DFT results

DFT (PBEsol) gives BaCuSn (C2/m, monoclinic) (remark: without LO-TO splitting) an ω_max(Γ) of 222 cm-1.